DFT results

We ran r²SCAN+rVV10 on C12H36Br8N6O2Pd3 (P-1) and found that its ΔE_hull is 95 meV/atom, its E_coh is 3.91 eV atom⁻¹ and its mass per unit volume is 2.90 g/cm³.
When TiPN3 (Amm2) is calculated with r²SCAN, the ΔE_hull is 124 meV/atom, the E_coh is 5.46 eV atom⁻¹ and the mass per unit volume is 3.15 g/cm³.